Computed values

Calculations on Cl vacancy in C8H14ClGaN6S2 [P-1] with r2SCAN+rVV10 with HSE06 band edges yield a trap level E_t − E_v (+/0) of 1.23 eV and a trap depth E_c − E_t (+/0) of 1.04 eV.
Calculations on Sc migration by the vacancy mechanism in GaP [F-43m] (zinc-blende, on Ga's site, paired with a vacancy of Ga, charge -3) with DFT-r2SCAN yield a migration energy (E_m) for three-dimensional transport of 2.14 eV and an energy of the highest-lying transition state in which the impurity atom moves of 0.34 eV.
Calculations on the Pd_Pt + Pt_Pd antisite pair in NiPd2Pt2 [I4/mmm] (charge: 0) with DFT-r2SCAN yield an antisite pair formation energy (nearby sites) of 0.14 eV.
Calculations on a (100)-oriented trirutile LiFe2F6 surface [P4_2nm] (outermost layer 3 F, subsurface LiFe2) with r2SCAN+U yield a theoretical surface band gap of 0.85 eV.
With DFT-HSE06, we obtain for a (001)-oriented In4GeSb2Te surface [I-42m] (outermost layer half a plane of In, subsurface GeTe, from the bulk band edges) an electron affinity of 4.23 eV.
Calculations on a (100)-oriented HfVF6 surface [Fm-3m] (outermost layer half a plane of F, subsurface HfVF4, 2 F and HfVF4) with r2SCAN+U yield a V magnetic moment (topmost sites, within atomic spheres) of 2.23 Bohr magnetons.
With DFT-r2SCAN, we obtain for the neutral Ag vacancy in BaErAgS3 [C2/m] (Ag-rich) an energy of formation with atoms fixed at their unrelaxed positions of 0.84 eV.
Calculations on a substitutional Bi impurity adjacent to a single vacancy in α-Ge with DFT-HSE06 yield an E_b (positive means attraction) for E_F at the VBM of 1.31 eV, an E_b (positive means attraction) for E_F at midgap of 1.63 eV, an E_b (positive means attraction) for E_F at the CBM of 1.99 eV and an E_b (positive means attraction) for neutral pair from neutral constituents of 2.06 eV.
Calculations on MoTe2 [P6_3/mmc] with r2SCAN+rVV10 yield an E_exfol of 22.8 meV/Å^2, an E_exfol/atom of 83 meV per atom, an IE (monolayer) of 5.08 eV and a monolayer EA of 3.91 eV.
With r2SCAN+U+rVV10, we obtain for a (001)-oriented MnMoTeO6 surface [P2_12_12] (outermost layer 2 O, subsurface Mo, from the bulk band edges) an electron affinity of 4.88 eV.
Calculations on a (001)-oriented Li3RhH6 surface [Pnma] (outermost layer H, subsurface Li, 2 H and Rh, from the bulk band edges) with DFT-HSE06 yield an electron affinity of 2.74 eV.
With DFT-r2SCAN, we obtain for a (10-1)-oriented Cu2(PO4)F surface [C2/c] (outermost layer O, subsurface CuO) a Cu magnetic moment (topmost sites, within atomic spheres) of 0.64 Bohr magnetons.
Calculations on Nb-site W in LiNb3O8 [Cmcm] (site 8f at 0 0.13 0.56) with r2SCAN with HSE06 band edges (remark: further charges may be stable; Its formation energy is below zero at every Fermi level, so either the crystal takes up this defect in bulk, or a competing phase that would limit it isn't listed) yield a zero-phonon transition energy for hole capture by the q = 0 defect of 3.49 eV, a reorganization energy for hole capture by the q = 0 defect of 0.66 eV, an avg. phonon energy (h⁺ capture at q = 0) of 91 meV, a lower-bound Huang-Rhys factor for capture of a hole by the defect with charge 0 of 7.2, a classical energy barrier for hole capture by multiphonon emission at charge 0 of 3.06 eV and a vertical emission energy for radiative hole capture by the 0 state of 2.83 eV.
With r2SCAN+rVV10 with HSE06 band edges, we obtain for Au-site Co in Au(SeO3)Cl [P-1] (site 2i at 0.0 0.58 0.19) a number of unpaired electrons (q = +1) of 3, a number of unpaired electrons (q = 0) of 2 and a number of unpaired electrons (q = -1) of 3.
Calculations on the neutral O vacancy in MgHf2O5 [Cmcm] (site 8f at 0 0.31 0.07, O-rich) with DFT-r2SCAN yield an energy of formation with atoms fixed at their unrelaxed positions of 6.93 eV and a change in total magnetic moment of 0.0 Bohr magnetons.
With DFT-HSE06, we obtain for Hf-site La adjacent to the Cu interstitial in baddeleyite-type HfO2 (remark: the host may rearrange around La_Hf(+2)) an E_b (positive means attraction) for Fermi level at the host's own trapped hole's level of -0.01 eV.